Computed values

[r²SCAN+rVV10] orthorhombic Zn2SnO4(010) [spinel (110)] covered by fcc Au(100) (remark: this method failed a lab check: work of separation): interface separation energy = 1.45 J/m^2
[r²SCAN+rVV10] monoclinic ScNbO4(010) covered by orthorhombic BiVO4(010): interface separation energy = 1.36 J/m^2, shortest nearest-neighbor distance across the interface = 2.25 Å, interface dipole potential step ΔV = 0.0816 eV
[r²SCAN+rVV10 with HSE06 band edges] monoclinic YTaO4(001)/cubic MgS(100): VBO (YTaO4 − MgS) = -2.53 eV, CBO (YTaO4 − MgS) = -0.737 eV
[r²SCAN+rVV10 with HSE06 band edges] antifluorite Na2Te(110)/cubic Y2Ti2O7(110): VBO (Na2Te − Y2Ti2O7) = 2.54 eV, CBO (Na2Te − Y2Ti2O7) = 0.755 eV
[r²SCAN+rVV10 with HSE06 band edges] ZrS3/GaSe heterobilayer: CBO (ZrS3 − GaSe) = -1.25 eV
[r²SCAN with HSE06's edges] Hf2Si (I4/mcm): ΦBn on GaN(10−10) (r2SCAN, HSE06 band edges) = 0.85 eV, hole Schottky barrier at the interface with GaN(10−10) from r2SCAN using HSE06 band edges = 2.34 eV
[r²SCAN+rVV10] cubic Rb2SnCl6(111) covered by bcc V(110), coincidence cell 3 (remark: this method failed a lab check: work of separation): interface separation energy = 1.94 J/m^2
[a dielectric-dependent hybrid + spin-orbit coupling] KNbO3/LaAl0.25Lu0.75O3 heterojunction on KNbO3(001): VBO (KNbO3 − LaAl0.25Lu0.75O3) = -0.396 eV, calculated band gap Eg of KNbO3 = 2.89 eV, calculated band gap Eg of LaAl0.25Lu0.75O3 = 6.36 eV
[r²SCAN+rVV10 with HSE06 band edges] orthorhombic RbO(001)/cubic Lu2O3(110): VBO (RbO − Lu2O3) = 1.25 eV, CBO (RbO − Lu2O3) = -0.968 eV
[r²SCAN+rVV10 with HSE06 band edges] stannite Ag2ZnSnS4(001)/orthorhombic Sb2S3(100): VBO (Ag2ZnSnS4 − Sb2S3) = 0.743 eV, CBO (Ag2ZnSnS4 − Sb2S3) = 0.283 eV
[r²SCAN+rVV10] bcc Mo(100) covered by tetragonal Ti4O5(001), coincidence cell 2: interface separation energy = 3.37 J/m^2, shortest nearest-neighbor distance across the interface = 2.14 Å, ΔΦ (Ti4O5 relative to Mo) = -1.99 eV
[r²SCAN+rVV10] P-3m1 CaMg2As2(0001) on Fd-3m Si(110), fit 3: interface separation energy = 1.03 J/m^2, shortest nearest-neighbor distance across the interface = 2.52 Å, interface dipole potential step ΔV = -1.92 eV
[r²SCAN+rVV10] rhombohedral Al2O3(01-12) covered by rhombohedral InGaZnO4(11-20): interface separation energy = 1.52 J/m^2, shortest nearest-neighbor distance across the interface = 1.79 Å, interface dipole potential step ΔV = -0.303 eV
[DFT-r2SCAN] PtTi/a-Al2O3 interface (remark: a learned potential made the glass; this method failed a lab check: effective work function on HfO₂): eWF = 3.98 eV
[r²SCAN+rVV10 with HSE06 band edges] tetragonal SrHBr(001)/cubic PbS(100): VBO (SrHBr − PbS) = -2.52 eV, CBO (SrHBr − PbS) = 1.81 eV
[r²SCAN+rVV10] TiNBr/MoS2 heterobilayer: interlayer binding energy = 13.6 meV Å⁻², separation between the two sheets = 3.43 Å, potential step due to the interface dipole = -0.0837 eV
[r²SCAN+rVV10] pyrite-type RuSe2(100) covered by cubic TiN(100) (remark: this method failed a lab check: work of separation): interface separation energy = 1.21 J/m^2
[r²SCAN+rVV10 with HSE06 band edges] WSTe/MoSeTe heterobilayer: CBO (WSTe − MoSeTe) = 0.417 eV
[r²SCAN+rVV10] I-42d CuPN2(101) on Fm-3m PbSe(100): interface separation energy = 1.28 J/m^2, shortest nearest-neighbor distance across the interface = 2.25 Å, interface dipole potential step ΔV = 0.235 eV
[r²SCAN+rVV10] Al3Sc(111) on a corundum-structured Al2O3(0001) substrate (remark: this method failed a lab check: a work of adhesion's change between two substrates): work of interfacial separation per unit area = 1.14 J/m^2, min(W_sep, 2γ_metal) = 1.14 J/m^2, contact angle θ = 104 deg
[r²SCAN+rVV10] F-43m GaN(110) on P212121 Ag2GeO3(011): interface separation energy = 1.83 J/m^2, shortest nearest-neighbor distance across the interface = 1.94 Å, interface dipole potential step ΔV = 0.706 eV
[r²SCAN+rVV10] cubic In2O3(100) covered by rhombohedral PdCoO2(01-15): shortest nearest-neighbor distance across the interface = 1.91 Å
[r²SCAN+rVV10] zinc-blende ZnTe(100) covered by β′-TaRu(101): shortest nearest-neighbor distance across the interface = 2.62 Å, interface dipole potential step ΔV = -0.985 eV
[r²SCAN+rVV10] hexagonal Ti5Si3(10-10) covered by Chevrel-phase Mo3Te4(01-12): interface separation energy = 2.20 J/m^2, shortest nearest-neighbor distance across the interface = 2.53 Å, ΔΦ (Mo3Te4 relative to Ti5Si3) = 1.66 eV
[DFT-r2SCAN] SiN2 (Pa-3): cell volume per atom = 7.3 Å3/atom
[r²SCAN+rVV10] hexagonal WN(10-10) covered by cubic ZrN(100): interface separation energy = 2.71 J/m^2, shortest nearest-neighbor distance across the interface = 2.21 Å, ΔΦ (ZrN relative to WN) = -2.93 eV
[r²SCAN+rVV10 with HSE06 band edges] cubic BP(110)/cubic Si(110): VBO (BP − Si) = 0.0854 eV, CBO (BP − Si) = 0.920 eV
[r²SCAN+rVV10] Mo0.5W0.5Te2 on HfSeS: interlayer binding energy = 15.5 meV Å⁻², separation between the two sheets = 3.60 Å, potential step due to the interface dipole = -0.120 eV
[r²SCAN+rVV10 with HSE06 band edges] Fm-3m KCl(100) on Cmcm KCuO2(010): VBO (KCl − KCuO2) = -1.38 eV, CBO (KCl − KCuO2) = 2.27 eV
[r²SCAN+rVV10 with HSE06 band edges] tetragonal PdHg(110) on tetragonal PbTiO3(100) (remark: this method failed a lab check: a barrier's change between two metals on one substrate): electron barrier height = 0.416 eV, hole barrier height = 2.44 eV
[r²SCAN with HSE06 band edges] CrGe/Si(111) Schottky contact: electron barrier height = 0.203 eV, hole barrier height = 0.915 eV
[r²SCAN+rVV10] orthorhombic Sr3GeO(100) covered by L12 CuAu3(110) (remark: this method failed a lab check: work of separation): interface separation energy = 2.25 J/m^2